First-principles data

Sn2PtSe5S (Cm)
functional: vdW-DF-cx
remark: doubtful: it includes the strain energy of another functional's geometry
energy of mixing from Sn2PtS6 and Sn2PtSe6 in the C2/m structure: 7.298 meV/atom